Simulation summary

We ran r2SCAN shifted to the HSE06 gap on MgSiAsP (space group Cc) and found that its n(0) is 2.85, its electronic contribution to the dielectric constant is 8.15, its n(589 nm) is 3.15, its long-wavelength birefringence is 0.028, its double refraction for 589 nm light is 0.065 and its direct absorption onset at α = 1 μm⁻¹ is 2.69 eV. We ran r2SCAN on Pd2Au3In2 (space group C2/m) and found that its Pd–In nearest-neighbor distance is 2.77 Å, its NN Au–Au separation is 2.84 Å and its Pd–Au nearest-neighbor distance is 2.86 Å. We ran r2SCAN on ZnGa₂ (space group I4/mmm) and found that its unscreened Drude ħω_p is 12.05 eV, its lowest principal unscreened plasma frequency is 11.63 eV, its lowest plasmon energy ħω_pl is 13.56 eV, its −Re(ε)/Im(ε) at a wavelength of 633 nm is 3.0, its α_s (opaque sample) is 8 % and its daylight transmittance of a 10 nm film is 9 %. We ran r2SCAN on Ti8C4Bi (space group C2/m) and found that its formation energy per atom is -0.73 eV atom⁻¹.